Calculated properties

Nb1 Pt7 in C2/m, monoclinic / DFT-r2SCAN / bulk elastic modulus 269 GPa